{"compound": "CaPbS2", "space_group": "R-3m, no. 166", "method": "r²SCAN", "remark": "without LO-TO splitting", "top zone-centre optical mode [cm-1]": 255}
{"compound": "palladium monotelluride (PdTe)", "space_group": "R3m, no. 160", "method": "PBEsol", "remark": "without LO-TO splitting", "top zone-centre optical mode [cm-1]": 203}